Calculated properties

With HSE06 hybrid DFT, we obtain for N on O's site next to N on O's site in monoclinic HfO2 (P21/c) (charge +1, spin 1/2, on the O site with 3 Hf at a mean 2.08 Å and the O site with 3 Hf at a mean 2.08 Å, about C1 symmetry, nucleus: O with 4 Hf at 2.15 to 2.26 Å, 5.03 Å from the atom with the most spin) a local p-channel spin population (PAW-sphere projection) of 0.005 electrons. Calculations on a defect pair of a carbon-on-silicon substitution and a carbon-on-oxygen substitution in α-quartz SiO2 (P3_221, No. 154) (charge -1, spin 1/2, about C1 symmetry, nucleus: O with 1 C at 1.41 Å and 1 Si at 1.62 Å, 2.45 Å from the atom with the most spin) with HSE06 hybrid DFT (remark: this charge is never the stable one) yield a local p-channel spin population (PAW-sphere projection) of 0.017 electrons. With HSE06 hybrid DFT, we obtain for platinum in an interstitial position in beta-Si3N4 (P6_3/m, No. 176) (charge +1, spin 1/2, about Ci symmetry, nucleus: N with 3 Si at 1.77 Å and 1 Pt at 2.40 Å, 2.4 Å from the atom with the most spin, mean of 4 alike) a local p-channel spin population (PAW-sphere projection) of 0.049 electrons.